DFT results

## orthorhombic GaLaOSe2 in #29
strained cells' levels (r2SCAN, without spin-orbit coupling) results
conduction-band deformation potential: 5.0 eV

## cubic La2BaO4 in #227
strained cells' levels (r2SCAN, without spin-orbit coupling) results
conduction-band deformation potential: 1.4 eV